crystal & system & functional & remark & result \\
\hline
4H-carborundum & F at the C position neighboring interstitial F (F_C–F_i), 4H polytype, charge +1, spin 1/2, on the quasi-cubic site of C, about C1 symmetry, nucleus: F with 2 Si at 1.76 to 1.82 Å, part of the defect, 1.82 Å from the atom with the most spin & r2SCAN on HSE06 geometries & probably depends on the cell's size; in a test radical the isotropic part was over 25% off the all-electron value & isotropic ¹⁹F hyperfine coupling a 739 MHz; axial ¹⁹F hyperfine coupling b (A∥ = a + 2b) 6.68 MHz \\
baddeleyite-type hafnium dioxide & F at the O position neighboring interstitial H (F_O–H_i), charge -1, spin 1/2, on the O site with 3 Hf at a mean 2.08 Å, about C1 symmetry, nucleus: F with 1 H at 2.14 Å and 3 Hf at 2.18 to 2.27 Å, part of the defect, 2.19 Å from the atom with the most spin & DD-PBE0 on HSE06 geometries & this charge is never the stable one & isotropic ¹⁹F hyperfine coupling a 13.5 MHz; axial ¹⁹F hyperfine coupling b (A∥ = a + 2b) 4.93 MHz; net spin on the atom (in its Voronoi cell) 0.007 electrons \\
low quartz (silicon dioxide) & C at the O position neighboring interstitial F (C_O–F_i), charge 0, spin 1/2, about C1 symmetry, nucleus: F with 1 C at 1.36 Å, part of the defect, 1.36 Å from the atom with the most spin & DD-PBE0 on HSE06 geometries & - & isotropic ¹⁹F hyperfine coupling a 171 MHz; axial ¹⁹F hyperfine coupling b (A∥ = a + 2b) 217 MHz; net spin on the atom (in its Voronoi cell) 0.093 electrons \\